Calculated properties

r²SCAN predicts that Ta₂Ga₂N (#194) has a net magnetic moment of 0.00 μB/atom. r²SCAN gives Ti₆C₅Sb (#160) a net magnetic moment of 0.00 μB/atom. HSE predicts that AgSiBO4 (R3c) has a net magnetic moment of 0.00 μB/atom. GGA-PBEsol gives Sc2SiSb (Cmcm) a net magnetic moment of 0.00 μB/atom. r2SCAN+U predicts that Y₁₈MgMo₅O₃₆ (#143) (remark: the magnetic order is undecided) has a net magnetic moment of 0.03 μB/atom. r2SCAN+rVV10 gives zircon-type scandium orthoarsenate a net magnetic moment of 0.00 μB/atom. HSE gives Zn3BeO4 (Pmn21) a net magnetic moment of 0.00 μB/atom. BEEF-vdW predicts that Pt₅Ag₃ (#166) has a net magnetic moment of 0.00 μB/atom. r2SCAN+rVV10 predicts that As₄Se₃S₃ (#8) has a net magnetic moment of 0.00 μB/atom. r²SCAN predicts that LiAgCuMg₄In₂AlS₁₀ (#1) has a net magnetic moment of 0.00 μB/atom. r²SCAN predicts that Ag₄GaTa₃O₁₂ (#11) has a net magnetic moment of 0.10 μB/atom. r²SCAN gives Co₂Ni₃Zn₂Ga₂Ge₂ (#71) a net magnetic moment of 0.00 μB/atom. r2SCAN+rVV10 gives La₅Ni₂PtGa₂Si₃BrF (#160) (remark: the magnetic order is undecided) a net magnetic moment of 0.02 μB/atom. r2SCAN+rVV10 predicts that MgSc₂Te₄ (#62) has a net magnetic moment of 0.00 μB/atom. GGA-PBEsol gives Rh4Hg2Zn3H (I4/mmm) a net magnetic moment of 0.00 μB/atom. r²SCAN predicts that gadolinium orthogallate (#62) has a net magnetic moment of 0.00 μB/atom.